DFT results

Within r2SCAN, CaMgS2 in R-3m is found to have a shear modulus of 45.4 GPa, a Young's modulus E of 112 GPa, a Poisson coefficient of 0.23, a ρ of 2.63 g/cc, a bulk modulus of elasticity of 69.6 GPa and a universal elastic anisotropy index of 0.01.
Within r2SCAN, MnSe6Ti3 in #148 is found to have a shear modulus of 36.8 GPa, a Young's modulus E of 88.9 GPa, a Poisson coefficient of 0.21, a ρ of 5.28 g/cc, a bulk modulus of elasticity of 49.4 GPa and a universal elastic anisotropy index of 0.30.
CH5PO3N2 in #2 was studied in r2SCAN+rVV10, where its shear modulus equals 14.7 GPa, its Young's modulus E equals 37.1 GPa, its Poisson coefficient equals 0.26, its ρ equals 1.99 g/cc, its bulk modulus of elasticity equals 15.5 GPa and its universal elastic anisotropy index equals 6.6.
CrRuTaV in #99 was studied in r2SCAN, where its shear modulus equals 108 GPa, its Young's modulus E equals 285 GPa, its Poisson coefficient equals 0.31, its ρ equals 11.4 g/cc, its bulk modulus of elasticity equals 254 GPa and its universal elastic anisotropy index equals 0.61.
MgO9Sr3V2 in #164 was studied in r2SCAN, where its shear modulus equals 97.6 GPa, its Young's modulus E equals 241 GPa, its Poisson coefficient equals 0.23, its ρ equals 5.09 g/cc, its bulk modulus of elasticity equals 151 GPa and its universal elastic anisotropy index equals 0.10.
Within r2SCAN, ScTa4C4 in I4/m is found to have a shear modulus of 171 GPa, a Young's modulus E of 417 GPa, a Poisson coefficient of 0.22, a ρ of 12 g/cc, a bulk modulus of elasticity of 244 GPa and a universal elastic anisotropy index of 0.20.
Within r2SCAN, Nb3CSb in Cmcm is found to have a shear modulus of 73.2 GPa, a Young's modulus E of 192 GPa, a Poisson coefficient of 0.31, a ρ of 8.36 g/cc, a bulk modulus of elasticity of 163 GPa and a universal elastic anisotropy index of 0.89.
Within r2SCAN, CaCuS3Y in #62 is found to have a shear modulus of 34.8 GPa, a Young's modulus E of 88.3 GPa, a Poisson coefficient of 0.27, a ρ of 3.87 g/cc, a bulk modulus of elasticity of 62.8 GPa and a universal elastic anisotropy index of 0.47.
Within r2SCAN, CuGaO4Rh in #91 is found to have a shear modulus of 65.3 GPa, a Young's modulus E of 175 GPa, a Poisson coefficient of 0.34, a ρ of 6.75 g/cc, a bulk modulus of elasticity of 171 GPa and a universal elastic anisotropy index of 0.46.
IrO7Sr3Ti in #107 was studied in r2SCAN, where its shear modulus equals 81.3 GPa, its Young's modulus E equals 208 GPa, its Poisson coefficient equals 0.28, its ρ equals 6.51 g/cc, its bulk modulus of elasticity equals 157 GPa and its universal elastic anisotropy index equals 0.13.
HfN4TaZr2 in #10 was studied in r2SCAN, where its shear modulus equals 160 GPa, its Young's modulus E equals 405 GPa, its Poisson coefficient equals 0.27, its ρ equals 10.8 g/cc, its bulk modulus of elasticity equals 287 GPa and its universal elastic anisotropy index equals 0.70.
ErPtZn in #62 was studied in r2SCAN, where its shear modulus equals 32.6 GPa, its Young's modulus E equals 89.7 GPa, its Poisson coefficient equals 0.37, its ρ equals 12.6 g/cc, its bulk modulus of elasticity equals 119 GPa and its universal elastic anisotropy index equals 1.8.